DFT results

Crystal  Space group  System  Functional  Result
boron nitride (BN)  P6₃/mmc  (0001) face  r2SCAN+rVV10  γ_surf 0.16 J/m^2
ZrHfN₂  P6₃/mmc  (101̄0) face  r²SCAN  γ_surf 2.19 J/m^2
Mo₃Nb₄Cu₄Se₁₄  R3̄  -  r2SCAN+rVV10  enthalpy of formation -0.70 eV atom⁻¹
Ga₂InF₉  P3̄c1  -  r²SCAN  enthalpy of formation -2.87 eV atom⁻¹
TlBe31PTe31  Cm  -  HSE06  computed E_gap 1.75 eV
Ta3Au2C2  P-3m1  -  r²SCAN  magnetization M 0.00 μB per atom
InCd₃CuS₅  C2  -  HSE06  computed smallest valence-to-conduction band separation at the same k-point 1.11 eV; computed fundamental gap including spin–orbit effects 1.10 eV
Pd₃Te₂  Cmcm  -  r²SCAN  shear modulus 28 GPa; E 77 GPa
TaFeP  Pnma  -  r2SCAN+rVV10  crystal density 12.00 g/cm^3; decomposition energy (negative if stable) -68 meV atom⁻¹; cohesive energy 6.37 eV atom⁻¹; total density of states (TDOS) at EF 0.23 per eV per atom
Pd₂NiTa  I4/mmm  -  LDA  crystal density 13.76 g/cm^3; decomposition energy (negative if stable) 34 meV atom⁻¹; total density of states (TDOS) at EF 0.37 per eV per atom
Li2Mg3Ni2AlO8  P-1  -  r2SCAN+U  enthalpy of formation -2.43 eV atom⁻¹
Fe26Pt3  I4/mmm  -  r²SCAN  crystal density 9.59 g/cm^3; decomposition energy (negative if stable) 76 meV atom⁻¹; cohesive energy 4.80 eV atom⁻¹; total density of states (TDOS) at EF 0.72 per eV per atom